[rev-vdW-DF2//PBE0-D3(BJ)] gas-phase reaction ZnI2 → Zn + I2 (remark: not checked against measurements): Δ_rH(298 K) = 227.5 kJ mol⁻¹
[r²SCAN+rVV10//PBE0-D3(BJ)] gas-phase reaction Rh2Cl2(CO)4 → Rh2Cl2(CO)3 + CO (remark: not checked against measurements): Δ_rH(298 K) = 236.9 kJ mol⁻¹
[PW6B95-D3(BJ)//ωB97X-D3(BJ)] gas-phase HCl activation by RhCl(PF3)2 through oxidative addition to yield RhHCl2(PF3)2 (remark: the same calculation in ωB97M-V missed its lab check on transition metals' reaction enthalpies): Δ_rH(298 K) = -52.0 kJ mol⁻¹
[PBE0-D3(BJ)] gas-phase reaction SiCl3OH → SiCl2O + HCl (remark: not checked against measurements): Δ_rH(298 K) = 288.5 kJ mol⁻¹, ΔS_reaction (T = 298 K, P = 1 bar) = 137 J/(mol K)
[ωB97M-V//PBE0-D3(BJ)] gas-phase reaction MoOF3 → MoOF2 + F: Δ_rH(298 K) = 447.8 kJ mol⁻¹
[rev-vdW-DF2//PBE0-D3(BJ)] gas-phase reaction Al(iPr-amd)(C2H5)2 → AlH(iPr-amd)(C2H5) + C2H4, iPr-amd: N,N'-diisopropylacetamidinate (remark: the same calculation in ωB97M-V missed its lab check): Δ_rH(298 K) = 114.5 kJ mol⁻¹
[ωB97M-V//PBE0-D3(BJ)] gas-phase reaction AlH2(NiPr2) → AlH2(NHiPr) + propene (remark: not checked against measurements): ΔH_rxn at 298 K = 59.8 kJ mol⁻¹, ΔG_r at 298 K and 1 bar = 3 kJ mol⁻¹, ΔG_r at 500 K and 1 bar = -36 kJ mol⁻¹, ΔG_r at 700 K and 1 bar = -74 kJ mol⁻¹
[optB88-vdW//PBE0-D3(BJ)] the gas-phase reaction WOBr2 → WBr2 + O (remark: not checked against measurements; a ground state's spin is unsure): Δ_rH(298 K) = 785.9 kJ mol⁻¹
[r²SCAN-D4//ωB97X-D3(BJ)] SiH3N(CH3)2 + SiH2Cl2 → SiH3SiHCl2 + HN(CH3)2 (silylation, gas phase) (remark: not checked against measurements): Δ_rH(298 K) = 44.2 kJ mol⁻¹
[ωB97M(2)//PBE0-D3(BJ)] gas-phase reaction SiH3(OSiH3) → SiH2 + SiH3(OH) (remark: not checked against measurements): ΔH_rxn at 298 K = 327.7 kJ mol⁻¹
[rev-vdW-DF2//PBE0-D3(BJ)] gas-phase reaction Mo(CH2CHCH2)Cp(CO)2 → Mo(CH2CHCH2)Cp(CO) + CO (remark: the same calculation in ωB97M-V missed its lab check; a ground state's spin is unsure): Δ_rH(298 K) = 224.8 kJ mol⁻¹
[PBE0-D3(BJ)//ωB97X-D3(BJ)] B(CH3)3 + SiH2 → CH3B(CH3)SiH2CH3 (insertion, gas phase): Δ_rH(298 K) = -211.4 kJ mol⁻¹